crystal & system & theory & remark & IP [eV] \\
\hline
lithium gallium sulfide (LiGaS2) & slab cut parallel to the (11-20) plane, ≈8-Å-thick layer with the outermost S substituted by Se, indices in the ordered crystal's lattice basis & r2SCAN+rVV10 & - & 6.3 \\
Ga2TeSe & sheet & rev-vdW-DF2 & doubtful & 5.3 \\